Simulation summary

compound	symmetry	case	functional	remark	result
Fe2CoPd (1 1 0) surface	P4/mmm	t_film = 3.8 Å	revPBE	-	calculated electronic band gap 0.00 eV
ScGe2SbSe5	-	sheet	DFT-PBEsol	doubtful	CBM depth below vacuum 4.15 eV
CrMnB8 (1 0 0) surface	C2/m	t_film = 8.1 Å	DFT-PBE	-	density of states within about 0.2 eV of the Fermi energy 0.267 states/eV per atom
BaAgAs	P63/mmc	S(As), on 1 of 8 sublattice sites	DFT-r2SCAN	-	a 4.614 Å; unit-cell edge length c 9.013 Å; mean dopant-site bond length (CN = 3) 2.760 Å; relative change in volume per atom -0.371 %
HfSiC2	P3m1	Ga(Si) (site 1 of 2), on 1 of 8 sublattice sites	r2SCAN+rVV10+SOC	doubtful: it includes the strain energy of another functional's geometry	substitutional energy 1.92 eV
Ge2IBr3	-	sheet	DFT-HSE06	-	VBM depth below vacuum 6.59 eV
Ge4Si3C (11-20) surface	R3m	t_film = 5.6 Å	DFT-r2SCAN	-	surface energy 0.81 J m⁻²
NbS2Cl2	C2/m	sheet, 1 layer	DFT (LDA)	-	calculated lowest direct bandgap 1.584 eV
Li2CoTiO4	C2/m	-	DFT-HSE06	doubtful	calculated maximum bandgap in the neighbourhood of the Fermi energy 2.367 eV
Ba2Mn2OSe2F2 (1 0 0) surface	I4/mmm	t_film = 4.2 Å	revTPSS	-	magnetic moment 1.11 μ_B/atom
MoPt2-type VPt2 (1 0 0) surface	-	t_film = 9.6 Å	DFT-PBE	-	surface energy 2.24 J m⁻²
WVS4	P-6m2	neutral S vacancy (next to 3 W), 24-atom cell	DFT (LDA)	-	density of states within about 0.4 eV of the Fermi energy 0.431 states/eV per atom; spin polarisation near the Fermi level -7.02 %; total spin magnetic moment of the cell 2.133 μB; maximum atom-resolved spin moment 0.535 μB
InGa2P3	Cmc21	(110) surface, 11.7 Å film	DFT-PBE	-	VBM depth below vacuum 5.29 eV
Pb2SeSO6	-	ultrathin sheet	MACE-MPA-0 (machine-learned potential)	doubtful: the cell and its end members may not have kept one structure	alloy formation energy referenced to the corresponding PbSeO3 and PbSO3 sheets 1.759 meV per atom
GaSb-I	-	neutral V(Sb), supercell of 32 atoms	DFT-r2SCAN	-	average displacement of first-nearest-neighbor atoms away from the defect site -0.665 Å; largest displacement of a host atom 0.665 Å
PbHgTe2	R3m	ultrathin sheet, 1 ML	PET-OMat-S+D3(BJ) (machine-learned potential)	-	formation energy per atom 0.05 eV per atom